CdHgSTe (P2), Bi substituting for Te (next to 2 Cd and 2 Hg), 1 in 6 | PBE+D4 (remark: doubtful: it includes the strain energy of another functional's geometry) | substitutional energy: 1.07 eV
TiSiC2 (P63mc, hexagonal), Nb replacing Ti, 1 in every 8 substituted | PET-MAD-S 1.6 (machine-learned potential) | substitutional energy: 0.56 eV
B2S2Te (I41md, tetragonal), Sb replacing S, 1 in every 12 substituted | PET-OMat-S (machine-learned potential) | substitutional energy: 2.06 eV
InAl5N6 (Cm, monoclinic), Ga replacing Al (site 4 of 5), 1 in every 10 substituted | r²SCAN (remark: doubtful: it includes the strain energy of another functional's geometry) | substitutional energy: 1.91 eV
δ-NbNi3, Fe replacing Nb, 1 in every 8 substituted | r²SCAN (remark: doubtful: it includes the strain energy of another functional's geometry) | substitutional energy: 1.39 eV
KLuS2 (C2/m), Cl substituting for S, under -1.5% of biaxial strain in the (10-10) plane, 1 in 18 | SevenNet-l3i5 (machine-learned potential) | substitutional energy: -0.30 eV
Zr4H7O (P-43m, cubic), Sc replacing Zr, 1 in every 8 substituted | GGA-PBE | substitutional energy: -0.66 eV
6H-perovskite LiBa3Ru2O9, Pt replacing Ru, 1 in every 4 substituted | revPBE (remark: not the ground state; doubtful: it includes the strain energy of another functional's geometry) | substitutional energy: 1.50 eV